EAM (force field) run on trigonal CoMoNi in P3m1, #156 (remark: without LO-TO splitting) finished: highest Γ-point phonon frequency = 244 cm⁻¹
PET-MAD-S 1.6 (machine-learned potential) run on tetragonal AuRh₃Y₄ in P4/mmm, #123, neutral Y vacancy defect (8-fold site), 32-atom cell, from the pure elements finished: ΔE_f = 3.62 eV